Computed values

compound  space group  system  functional  strain energy per atom [meV atom⁻¹]  mean biaxial stress (tension positive) [GPa]
NdCsS₂  P6₃/mmc, #194  +1.5% isotropic strain within the (0001) plane  CHGNet 0.3.0 (machine-learned potential)  1.796  0.624